an isolated slab with 6 metal-atom layers built from bulk ferroelectric Pca21 HfO2 in the (010) orientation (polar axis c, with 2 NH3 taken up on each face per 26 Å² cell) was studied in r²SCAN+rVV10 (remark: not checked against measurements; the lowest empty level may be a vacuum state; sensitive to the arrangement of H; the k-mesh can miss a band edge), where its E_vac − E_CBM averaged over both faces equals 0.45 eV.

The gallium-zirconium pair (Ga_Si–Zr_Si) in α-quartz SiO2 (P3221, no. 154) (net spin 1 μB at charge 0 and 0 μB at charge -1) was studied in HISS (remark: the pair isn't bound at some charges; from an extrapolated curve; such barriers missed their lab check, and real ones can be far lower), where its classical hole trapping barrier from configuration-coordinate potential energy curves, defect charge -1 before capture equals 0.13 eV.